Simulation summary

| crystal | system | method | remark | result |
|---|---|---|---|---|
| a-Ga2O3 | O atom (bonded to 3 Ga; 2.62 Å from the defect) at an O vacancy holding one H (charge +1; as H on metal; the missing O was bonded to 3 Ga; nearest metals Ga at 1.8 Å, Ga at 1.8 Å, Ga at 2.6 Å, Ga at 3.1 Å and Ga at 3.4 Å) | DFT-r2SCAN | such values missed their lab check; a learned potential made the glass | quadrupole coupling C_Q of ¹⁷O 6.60 MHz; field-gradient asymmetry η 0.27 |
| amorphous InGaZnO_x (In/Ga/Zn molar ratio 2/1/1) | O atom (bonded to 4 In; 2.61 Å from the defect) at an O vacancy holding two H (charge 0; as two H on metals; the missing O was bonded to 3 In and 1 Zn; nearest metals In at 2.0 Å, In at 2.2 Å, In at 2.3 Å, Zn at 3.1 Å and Ga at 3.6 Å) | DFT-r2SCAN | such values missed their lab check; a learned potential made the glass; the sign means little, as η is near 1 | quadrupole coupling C_Q of ¹⁷O 3.46 MHz; field-gradient asymmetry η 0.90 |
| low-density a-InGaZnO4 (ρ = 5.53 g/cm³) | O atom (bonded to 1 Ga and 3 Zn at 1.92 to 2.00 Å), pristine, quenched model 8 | HSE06 on r2SCAN geometries | such values missed their lab check; a learned potential made the glass | quadrupole coupling C_Q of ¹⁷O -1.50 MHz |
| a-In-Zn-O (cation ratio In:Zn = 5:1) | O atom (bonded to 3 In at 2.05 to 2.08 Å), pristine, quenched model 1 | DFT-r2SCAN | such values missed their lab check; a learned potential made the glass | quadrupole coupling C_Q of ¹⁷O 6.19 MHz; field-gradient asymmetry η 0.29 |
| amorphous InGaZnO_x (In/Ga/Zn molar ratio 3/1/2) | O atom (bonded to 3 In; 3.53 Å from the defect) at interstitial H (charge -1; as H on metal; nearest metals Zn at 1.7 Å, Zn at 1.7 Å, In at 3.0 Å, In at 3.2 Å and Ga at 3.3 Å) | LAK on r2SCAN geometries | such values missed their lab check; a learned potential made the glass; the structure isn't a minimum in HSE06; usually not the lowest form at this charge; includes a lasting rearrangement of the glass | quadrupole coupling C_Q of ¹⁷O 5.52 MHz |
| amorphous In-Ga-Zn oxide (In:Ga:Zn = 5:1:3) | O atom (bonded to 2 In and 2 Zn; 3.79 Å from the defect) at an O vacancy (charge +2; the missing O was bonded to 1 Ga and 2 Zn; nearest metals Zn at 2.4 Å, Ga at 2.5 Å, Zn at 2.7 Å, Zn at 3.0 Å and Zn at 3.4 Å) | LAK on r2SCAN geometries | such values missed their lab check; a learned potential made the glass; includes a lasting rearrangement of the glass; the sign means little, as η is near 1 | quadrupole coupling C_Q of ¹⁷O -0.94 MHz |
| amorphous InGaZnO_x (In/Ga/Zn molar ratio 1/3/6) | O atom (bonded to 1 In, 1 Ga and 1 Zn; to 1 In, 1 Ga and 2 Zn without the defect; 2.65 Å from the defect) at interstitial H (charge -1; as H on metal; nearest metals Zn at 1.7 Å, Zn at 1.7 Å, Zn at 2.9 Å, Ga at 3.0 Å and Zn at 3.3 Å) | LAK on r2SCAN geometries | such values missed their lab check; a learned potential made the glass; usually not the lowest form at this charge; includes a lasting rearrangement of the glass | quadrupole coupling C_Q of ¹⁷O 4.27 MHz |
| amorphous InGaZnO_x (In/Ga/Zn molar ratio 2/1/2) | O atom (bonded to 1 In, 1 Ga and 1 Zn; to 2 In and 1 Ga without the defect; 2.38 Å from the defect) at an O vacancy (charge +2; the missing O was bonded to 3 In and 1 Zn; nearest metals In at 2.1 Å, Zn at 2.1 Å, In at 2.3 Å, In at 2.7 Å and In at 3.3 Å) | LAK on r2SCAN geometries | such values missed their lab check; a learned potential made the glass; the sign means little, as η is near 1 | quadrupole coupling C_Q of ¹⁷O 4.30 MHz |
| a-In2O3 | O atom (bonded to 3 In; 3.85 Å from the defect) at an O vacancy holding one H (charge +1; as H on metal; the missing O was bonded to 3 In; nearest metals In at 1.9 Å, In at 2.0 Å, In at 2.9 Å, In at 3.6 Å and In at 3.7 Å) | LAK on r2SCAN geometries | such values missed their lab check; a learned potential made the glass | quadrupole coupling C_Q of ¹⁷O 4.43 MHz |
| a-Ga-Zn-O (cation ratio Ga:Zn = 1:1) | O atom (bonded to 1 Ga and 2 Zn at 1.81 to 1.99 Å), pristine, quenched model 2 | DFT-r2SCAN | such values missed their lab check; a learned potential made the glass | quadrupole coupling C_Q of ¹⁷O 4.82 MHz; field-gradient asymmetry η 0.80 |
| amorphous InGaZnO_x (In/Ga/Zn molar ratio 4/2/3) | O atom (bonded to 3 In and 1 Zn; 2.92 Å from the defect) at interstitial H (charge -1; as a hydroxyl; nearest metals In at 2.3 Å, In at 2.5 Å, Zn at 2.5 Å, In at 2.6 Å and In at 2.8 Å) | DFT-r2SCAN | such values missed their lab check; a learned potential made the glass; metals trap two of the electrons, and in HSE06 such forms are almost never as stable as charge +1 | quadrupole coupling C_Q of ¹⁷O 1.86 MHz; field-gradient asymmetry η 0.87 |
| amorphous InGaZnO_x (In/Ga/Zn molar ratio 1/1/2) | O atom (bonded to 1 Ga and 3 Zn; 3.00 Å from the defect) at an O vacancy holding one H (charge -1; as H on metal; the missing O was bonded to 1 In, 1 Ga and 2 Zn; nearest metals In at 1.7 Å, In at 2.1 Å, Zn at 2.2 Å, Ga at 2.7 Å and Zn at 3.2 Å) | DFT-r2SCAN | such values missed their lab check; a learned potential made the glass; metals trap two of the electrons, and in HSE06 such forms are almost never as stable as charge +1; includes a lasting rearrangement of the glass | quadrupole coupling C_Q of ¹⁷O 1.98 MHz; field-gradient asymmetry η 0.57 |
| amorphous InGaZnO_x (In/Ga/Zn molar ratio 10/1/1) | O atom (bonded to 3 In at 2.07 to 2.19 Å), pristine, quenched model 2 | r2SCAN with semicore states | such values missed their lab check; a learned potential made the glass | quadrupole coupling C_Q of ¹⁷O 3.25 MHz |
| amorphous InGaZnO_x (In/Ga/Zn molar ratio 1/3/2) | O atom (bonded to 2 Ga and 1 Zn at 1.82 to 2.02 Å), pristine, quenched model 5 | DFT-r2SCAN | such values missed their lab check; a learned potential made the glass | quadrupole coupling C_Q of ¹⁷O 4.02 MHz; field-gradient asymmetry η 0.40 |
| amorphous InGaZnO_x (In/Ga/Zn molar ratio 4/1/1) | O atom (bonded to 2 In and 2 Ga; 2.84 Å from the defect) at an O vacancy holding one H (charge +1; as H on metal; the missing O was bonded to 2 In and 2 Ga; nearest metals Ga at 1.8 Å, Ga at 2.0 Å, In at 2.3 Å, In at 2.4 Å and Ga at 3.4 Å) | DFT-r2SCAN | such values missed their lab check; a learned potential made the glass | quadrupole coupling C_Q of ¹⁷O -2.40 MHz; field-gradient asymmetry η 0.59 |
| a-Ga-Zn-O (cation ratio Ga:Zn = 1:5) | O atom (bonded to 1 Ga and 3 Zn; 3.60 Å from the defect) at interstitial H (charge -1; as a hydroxyl; nearest metals Zn at 2.5 Å, Zn at 2.5 Å, Zn at 2.6 Å, Zn at 2.6 Å and Zn at 3.1 Å) | DFT-r2SCAN | such values missed their lab check; a learned potential made the glass; metals trap two of the electrons, and in HSE06 such forms are almost never as stable as charge +1; includes a lasting rearrangement of the glass | quadrupole coupling C_Q of ¹⁷O -2.74 MHz; field-gradient asymmetry η 0.58 |
| amorphous In-Ga-Zn oxide (In:Ga:Zn = 5:1:6) | O atom (bonded to 2 In and 2 Zn; 3.60 Å from the defect) at interstitial H (charge +1; as a hydroxyl; nearest metals Zn at 2.2 Å, Zn at 2.5 Å, In at 2.6 Å, In at 2.7 Å and Ga at 2.9 Å) | HSE06 on r2SCAN geometries | such values missed their lab check; a learned potential made the glass | quadrupole coupling C_Q of ¹⁷O 1.28 MHz |
| amorphous In-Zn oxide (In:Zn = 1:1) | O atom (bonded to 1 In and 3 Zn; 3.35 Å from the defect) at an O vacancy (charge 0; the missing O was bonded to 2 In and 3 Zn; nearest metals Zn at 1.7 Å, In at 2.0 Å, Zn at 2.2 Å, Zn at 2.6 Å and In at 2.6 Å) | LAK on r2SCAN geometries | such values missed their lab check; a learned potential made the glass | quadrupole coupling C_Q of ¹⁷O -2.51 MHz |
| amorphous InGaZnO_x (In/Ga/Zn molar ratio 3/2/1) | O atom (bonded to 2 In and 1 Ga; 3.44 Å from the defect) at interstitial H (charge -1; as a hydroxyl; nearest metals In at 2.6 Å, In at 2.7 Å, In at 2.9 Å, In at 2.9 Å and Ga at 3.2 Å) | HSE06 on r2SCAN geometries | such values missed their lab check; a learned potential made the glass; it may ionize in a larger cell; metals trap two of the electrons, and in HSE06 such forms are almost never as stable as charge +1 | quadrupole coupling C_Q of ¹⁷O 4.99 MHz |
| a-Ga-Zn-O (cation ratio Ga:Zn = 5:1) | O atom (bonded to 3 Ga; 2.66 Å from the defect) at an O vacancy holding two H (charge 0; as two H on metals; the missing O was bonded to 2 Ga and 2 Zn; nearest metals Zn at 1.8 Å, Ga at 2.0 Å, Ga at 2.1 Å, Zn at 2.3 Å and Ga at 3.3 Å) | DFT-r2SCAN | such values missed their lab check; a learned potential made the glass | quadrupole coupling C_Q of ¹⁷O 5.47 MHz; field-gradient asymmetry η 0.26 |
| amorphous In-Zn oxide (In:Zn = 1:5) | O atom (bonded to 1 In and 3 Zn; 2.48 Å from the defect) at interstitial H (charge -1; as H on metal; nearest metals Zn at 1.7 Å, Zn at 1.9 Å, Zn at 2.3 Å, Zn at 2.6 Å and Zn at 3.1 Å) | LAK on r2SCAN geometries | such values missed their lab check; a learned potential made the glass; usually not the lowest form at this charge | quadrupole coupling C_Q of ¹⁷O 2.53 MHz |
| amorphous InGaZnO_x (In/Ga/Zn molar ratio 1/1/4) | O atom (bonded to 2 Ga and 1 Zn; 2.77 Å from the defect) at an O vacancy holding one H (charge -1; as H on metal; the missing O was bonded to 1 In, 1 Ga and 2 Zn; nearest metals Zn at 1.6 Å, In at 1.6 Å, Zn at 2.1 Å, Zn at 2.4 Å and Ga at 2.9 Å) | HSE06 on r2SCAN geometries | such values missed their lab check; a learned potential made the glass; it may ionize in a larger cell; metals trap two of the electrons, and in HSE06 such forms are almost never as stable as charge +1 | quadrupole coupling C_Q of ¹⁷O 5.07 MHz |
| amorphous InGaZnO_x (In/Ga/Zn molar ratio 2/3/1) | O atom (bonded to 2 In, 1 Ga and 1 Zn; 3.24 Å from the defect) at an O vacancy holding two H (charge +2; as one H on metal and a hydroxyl; the missing O was bonded to 1 In and 2 Ga; nearest metals Ga at 2.0 Å, In at 2.0 Å, Ga at 2.5 Å, Zn at 3.5 Å and Ga at 3.5 Å) | HSE06 on r2SCAN geometries | such values missed their lab check; a learned potential made the glass; the sign means little, as η is near 1 | quadrupole coupling C_Q of ¹⁷O -4.09 MHz |
| amorphous InGaZnO_x (In/Ga/Zn molar ratio 2/2/1) | O atom (bonded to 2 In and 2 Ga at 1.89 to 2.36 Å), pristine, quenched model 2 | DFT-r2SCAN | such values missed their lab check; a learned potential made the glass; the sign means little, as η is near 1 | quadrupole coupling C_Q of ¹⁷O 2.96 MHz; field-gradient asymmetry η 0.91 |